DFT results

Compound & Space group & Theory & Calculated bandgap energy [eV] \\
\hline
Nb6MnIn intermetallic & Pm-3 & HSE06 & 0.00 \\